Simulation summary

| Formula | Space group | Case | Theory | Remark | Result |
|---|---|---|---|---|---|
| O₂PbSn | Cm, monoclinic | - | rev-vdW-DF2 | - | directionally averaged hole effective mass (harmonic mean) 1.527 m_e |
| Ga2Al2Sb3As | Amm2 | - | DFT (PBE) | doubtful: the gap is so narrow that the bands may be inverted | directionally averaged hole effective mass (harmonic mean) 0.062 m_e |
| Sc2InN3 | P-3m1 | - | DFT (PBE) | - | directionally averaged hole effective mass (harmonic mean) 0.413 m_e |
| MgZn2O3 | P3m1 | +1.5% biaxial strain in the (0001) plane | DFT (PBE) | - | directionally averaged hole effective mass (harmonic mean) 0.819 m_e; elastic strain energy 3.423 meV atom⁻¹; direction-averaged in-plane stress σ_ip (positive for tension) 2.921 GPa |
| BaO₆SrTi₂ | R3m, rhombohedral | (0001) plane strained biaxially by -1% | PBEsol+U | doubtful | directionally averaged hole effective mass (harmonic mean) 1.129 m_e |
| ZrCl4 | P2/c | -1% uniaxial strain along [100] | optB88-vdW | doubtful | directionally averaged hole effective mass (harmonic mean) 1.562 m_e |
| defect chalcopyrite Al₂HgS₄ | - | cell parameters taken from HgGa₂S₄ | AM05 | doubtful | directionally averaged hole effective mass (harmonic mean) 1.629 m_e |
| ordered Ga₀.₂₅Al₀.₇₅N | Cm, monoclinic | (001) plane strained biaxially by -1% | PBE+D3 | - | directionally averaged hole effective mass (harmonic mean) 0.674 m_e; elastic strain energy 2.692 meV atom⁻¹; direction-averaged in-plane stress σ_ip (positive for tension) -4.009 GPa |
| HfO₈Si₂Zr | I-4m2, tetragonal | (001) plane strained biaxially by +0.8% | DFT (PBE) | - | directionally averaged hole effective mass (harmonic mean) 2.229 m_e; elastic strain energy 1.480 meV atom⁻¹; direction-averaged in-plane stress σ_ip (positive for tension) 2.685 GPa |
| ordered Sc₀.₆In₀.₄N | C2/m, monoclinic | under uniaxial strain of +0.5% in the [001] direction | DFT (PBEsol) | doubtful: the differences between the cells may be largely numerical noise or rounding | directionally averaged hole effective mass (harmonic mean) 0.505 m_e |
| HfO₆Pb₂Sn | P4/mmm, tetragonal | - | DFT (PBEsol) | doubtful | directionally averaged hole effective mass (harmonic mean) 0.511 m_e |
| Al₂N₃Y | Immm, orthorhombic | - | DFT (PBE) | - | directionally averaged hole effective mass (harmonic mean) 0.404 m_e |
| BaCaTi2O6 | I-42m | on the lattice of SrCaTi2O6 | DFT (PBEsol) | doubtful | directionally averaged hole effective mass (harmonic mean) 1.125 m_e |
| AgI₆K₂Lu | Fm-3m, cubic | - | r2SCAN meta-GGA | - | directionally averaged hole effective mass (harmonic mean) 0.491 m_e |
| NbO₅Ta | P2/m, monoclinic | (001) plane strained biaxially by +1.2% | r2SCAN meta-GGA | doubtful | directionally averaged hole effective mass (harmonic mean) 4.909 m_e |
| CsCaIBr2 | P4/mmm | - | DFT (PBE) | doubtful | directionally averaged hole effective mass (harmonic mean) 1.247 m_e |